crystal  space group  system  method  remark  result
zinc-blende BP  -  titanium substitutional on boron  r²SCAN  -  distance from the Ti atom to its nearest neighbour, P (charge +1) 2.20 Å; displacement of the Ti atom from the lattice site (charge +1) 0.87 Å; distance from the Ti atom to its nearest neighbour, P (charge 0) 2.20 Å; displacement of the Ti atom from the lattice site (charge 0) 1.09 Å
amorphous HfO2 with 6.7 OH per nm²  -  reaction O-H* + Hf(OtBu)4 → O-Hf(OtBu)3* + tBuOH (Hf(OtBu)4 = tetrakis(tert-butoxo)hafnium) at a full inhibitor layer of butylphosphonic acid (bound by BuPO3H2 + OH* → PC4H10O3* + H2O; 3.3 per nm²), less one molecule per cell,, 1.19 nm² cell, gas at 10 Pa  transition-state theory on HSE06-D3(BJ)//r²SCAN+rVV10  not checked against measurements; a surface atom is drawn up, over an unknown barrier; an unconfirmed saddle; crowded by its periodic images; one patch of a glass that a learned potential made; the separated products may be too high; with estimated vibrations  log10 of the net rate per site in s⁻¹, ignoring competing reactions (150 °C) -2.7; log10 of the net rate per site in s⁻¹, ignoring competing reactions (250 °C) -2.5; log10 of the net rate per site in s⁻¹, ignoring competing reactions (350 °C) -2.4
a-SiO2 (4.1 OH/nm²)  -  reaction O-H* + MoOF4 → O-MoOF3* + HF, 1.45 nm² periodic slab, gas held at 10 Pa  transition-state theory on r²SCAN+rVV10  this method missed its lab check on sticking probabilities; one patch of a glass that a learned potential made; the slab has a lower form  log10 of the net rate per site in s⁻¹, ignoring competing reactions (150 °C) 4.3; log10 of the net rate per site in s⁻¹, ignoring competing reactions (250 °C) 4.2; log10 of the net rate per site in s⁻¹, ignoring competing reactions (350 °C) 3.9; log10 of the net rate per site in s⁻¹, ignoring competing reactions (450 °C) 3.4
tetragonal NbP (niobium phosphide)  I41md, no. 109  -  optB88-vdW//rev-vdW-DF2  not checked against measurements  energy of formation (from solid Nb and black phosphorus) -1.0 eV per atom
Hf0.5Zr0.5O2 (orthorhombic, (100) orientation) on SiO2 (amorphous)  -  O atom (bonded to 2 Hf at 2.03 to 2.17 Å and 1 Zr at 2.16 Å; 5.7 Å into the orthorhombic Hf0.5Zr0.5O2 from the interface) in a stack  r²SCAN ΔSCF on HSE06 geometries  atoms' shifts narrowly missed their lab check; one small model of the interface; the alloy is an ordered stand-in  core-level O 1s binding-energy shift (relative to the mean line inside the orthorhombic Hf0.5Zr0.5O2) -0.21 eV
short-circuited TaN(111)/Al0.75Y0.25N(0001)/TaN(111) capacitor with a wurtzite film and Ta-terminated electrodes  -  ferroelectric: 8 cation layers, single domain, ordering: zigzag minority-cation chains, electrodes: rock-salt TaN strained to the ferroelectric, interfaces: abrupt  RPBE on r²SCAN+rVV10 geometries  the same calculation in r2SCAN+rVV10 missed its lab check; the electrode is strained by up to 7.8%; an electrode reconstructed; includes any change in the interface's bonding  change in the electron barrier on polarization switching (pointing away from the electrode minus toward it) -0.39 eV
an adatom of Sb on free-standing monolayer GaS  -  -  HSE06  not checked against measurements  binding energy of the free neutral atom to the sheet (positive if bound) 0.02 eV
polar orthorhombic (Pca21) Hf0.5Zr0.5O2 with Lu on 12.5% of the cation sites and Nb on 12.5% of the cation sites  -  fully relaxed, one Hf12Zr12Lu4Nb4O64 SQS, uniform shift-across (SA) switching path through Pbcm, O passing through the cation planes  LDA  the same calculation in r2SCAN+rVV10 missed its lab check; real films switch at far lower fields  intrinsic coercive field from the path's steepest slope (forward) 16.5 MV/cm; intrinsic coercive field from the path's steepest slope (backward) 17.2 MV/cm
(0001) face of ruthenium with 25% of its hcp hollows filled by oxygen in a 2×2 superstructure  -  C atom (in C6H18N3Sn; bonded to 3 H and N; C-N 1.47 Å; one of 5 alike) of reacted Sn(NMe2)4 (split into C6H18N3Sn (on Ru) and C2H6N (on Ru)), adsorbed at an areal density of 0.99/nm²  r²SCAN+rVV10  other products may be lower  shortest bond length C-H 1.09 Å; longest bond length C-H 1.10 Å; height above the adsorbate-free surface's top heavy atom 1.8 Å
pyridine adsorbed on amorphous Si3N4 with 4.3 NH2 and 4.3 NH per nm²  -  coverage 0.86 per nm², intact  HSE06-D3//r²SCAN+rVV10  not checked against measurements; one small patch, and a learned potential made the glass; the surface is metastable, as it has a lower form  adsorption energy (negative if bound) -0.75 eV
bixbyite In2O3  Ia-3, no. 206  nitrogen substitutional on oxygen paired with a silicon substitutional on indium, charge +3, C1 symmetry, local vibrational mode: the 6th highest of 6, mostly of atoms other than the defect's N and Si, in a phonon gap  r²SCAN  its lab check passed, but had no case like this; may lie within the host's longitudinal optical band  harmonic wavenumber 271 cm-1; harmonic wavenumber (³⁰Si in place of ²⁸Si at the defect's Si) 270 cm-1
Pmmn Cu3Al(100) with 7.6 O atoms per nm², deposited at random and annealed  -  mean of 2 samples, 92 Å² surface cell, with the a axis shorter than b  r²SCAN  not checked against measurements  fraction of reflected electrons that keep their in-plane wavevector 0.39; fraction of electrons reflected into another band 0.58
p(2×2) asymmetric-dimer model of clean Si(100)  -  one impact of a neutral 12 eV He atom, incident along the normal, aimed at a point 0.1 Å from the middle of the widest gap between the top atoms, on a line that passes 2.00 Å from Si 1.4 Å below the top and 0.10 Å from Si 2.7 Å below the top, slab at 0 K, at the moment of the greatest force on the projectile  RPBE on r²SCAN geometries  not checked against measurements; one trajectory, not a mean  potential energy (relative to the slab at rest and the projectile far away) 10.97 eV
gas-phase reaction Al(NiPr2)3 → AlH(NiPr2)2 + iPrN=CMe2  -  -  r²SCAN-D4//PBE0-D3(BJ)  not checked against measurements; the saddle lies below the separated products  activation enthalpy at 298 K (one step) 120.3 kJ/mol
low-density non-crystalline InGaZnO4 (mass density 5.53 g/cm³)  -  In atom (bonded to 4 O and 1 H; to 4 O without the defect; 1.93 Å from the defect) at an O vacancy holding one H (charge +1; as H on metal; the missing O was bonded to 2 In and 1 Zn; nearest metals In at 1.9 Å, In at 2.0 Å, In at 3.2 Å, Zn at 3.4 Å and In at 3.4 Å)  r²SCAN  such values missed their lab check, which had only other elements; a learned potential made the glass; includes a lasting rearrangement of the glass  quadrupole coupling C_Q of ¹¹⁵In 217 MHz; field-gradient asymmetry η 0.25
cyclo[CCCHCHCCHCHCH](ads) → CCHCHCHCCHCHC(ads) on Rh(111)  -  -  optB88-vdW//rev-vdW-DF2  the same calculation in rev-vdW-DF2 missed its lab check  activation barrier from the adsorbed reactant 1.02 eV
CO(a) → C(a) + O(a) step on an Al3Ti(110) slab with Al termination  -  -  RPBE//rev-vdW-DF2  not checked against measurements  reaction energy (each species adsorbed separately) -0.77 eV
aqueous cleavage of the Si-As bond of SiH2(OH)-AsH2 (a cluster model of arsenic-doped silicon) by water  -  direct pathway with no adduct intermediate, in pure water, 3 extra water molecules treated explicitly  ωB97M-V/SMD//B3LYP-D4  this method missed its lab check  Gibbs energy of the reactant complex relative to the separated reactants (25 °C) 15.7 kJ/mol; Gibbs energy of the first transition state relative to the separated reactants (Si-O forms, Si-As breaks and H transfer, 25 °C) 77.1 kJ/mol; Gibbs energy of the intermediate relative to the separated reactants (with the bond broken and a new group on the center, 25 °C) 51.6 kJ/mol; Gibbs energy of the product complex relative to the separated reactants (25 °C) -59.5 kJ/mol
W-doped Σ9 (221)[1-10] symmetric tilt grain boundary in fcc Cu  -  substitutional at Cu site, 5.21 solute atoms/nm²  r²SCAN  -  shortest W-W distance 2.53 Å; shortest W-Cu distance 2.62 Å; Bader charge of the W solute 0.42 e; expansion normal to the boundary, relative to the clean one 0.23 Å
gaseous Si(CH2tBu)(OMe)3  -  name: trimethoxy(neopentyl)silane  ωB97M-V//ωB97X-D3(BJ)  -  change in the cation's energy on relaxing from the neutral's geometry -0.92 eV
CH2OH adsorbed on Hf/N-terminated HfN(100)  -  -  r²SCAN+rVV10//rev-vdW-DF2  the same calculation in rev-vdW-DF2 missed its lab check; the program warned about an electronic state  formation energy (against CH4(g), H2O(g) and H2(g)) 0.29 eV
isolated system of one neutral selenium atom and one neutral iodine atom  -  lowest electronic state found, head-on collision, vs. center-of-mass energy  scalar-relativistic r²SCAN  not checked against measurements  distance of closest approach (at 1000 eV) 0.677 Å; distance of closest approach (at 3000 eV) 0.4761 Å
gaseous SeO2(OH)⁺  -  singlet, cation of: hydroxodioxoselenium  ωB97X-D3(BJ)  -  Hirshfeld charge on the Se atom 1.01 e; least positive Hirshfeld charge on one lone O on the central Se -0.11 e; most positive Hirshfeld charge on one lone O on the central Se -0.09 e; Hirshfeld charge on the hydroxo ligand 0.20 e
the gas-phase ligand exchange HfCl4 + BH3 → HfHCl3 + BH2Cl  -  -  collision-limit rate theory on CCSD(T)//ωB97X-D3(BJ)  not checked against measurements; no saddle was found, and the real rate may be far lower  log10 of an upper bound on the rate constant in cm³ molecule⁻¹ s⁻¹ (100 °C, high-pressure limit) -22.4; log10 of an upper bound on the rate constant in cm³ molecule⁻¹ s⁻¹ (200 °C, high-pressure limit) -19.2; log10 of an upper bound on the rate constant in cm³ molecule⁻¹ s⁻¹ (300 °C, high-pressure limit) -17.2; log10 of an upper bound on the rate constant in cm³ molecule⁻¹ s⁻¹ (400 °C, high-pressure limit) -15.8